Simulation summary

formula	symmetry	theory	result
HfSi4Ge5	Cm	GGA-PBEsol	density 4.794 g/cm³; mean distance to the nearest neighbour 2.413 Å; lattice constant a 21.27 Å; lattice constant b 3.905 Å; lattice constant c 5.658 Å; β of the conventional cell 105.4 °
Pt2RbS3	R-3m, #166	r2SCAN meta-GGA	density 6.468 g/cm³; mean distance to the nearest neighbour 2.531 Å; lattice constant a 7.099 Å; lattice constant c 20.18 Å; mean distance from the Rb site to its 6 nearest neighbours 3.466 Å